First-principles data

With r2SCAN, we obtain for Sc2RuSnC (P4/mmm) a states at the Fermi level of 0.51 per eV per atom.

With r2SCAN, we obtain for Mn2Fe3Zn (P4/mmm) a states at the Fermi level of 0.45 per eV per atom.

With r2SCAN, we obtain for Nb2Ni2GeSi (Pmc21) a states at the Fermi level of 0.60 per eV per atom.

Calculations on uranium tetraboride (UB4) (P4/mbm) with r2SCAN yield a states at the Fermi level of 0.11 per eV per atom.

With r2SCAN+rVV10, we obtain for Ni3Au3Te8 (R-3m) a states at the Fermi level of 0.57 per eV per atom.

Calculations on fct CoPt with r2SCAN yield a states at the Fermi level of 0.70 per eV per atom.

With r2SCAN, we obtain for Nb2NiRh (P4/mmm) a states at the Fermi level of 0.89 per eV per atom.

Calculations on ScCoSi (Pnma) with r2SCAN yield a states at the Fermi level of 0.33 per eV per atom.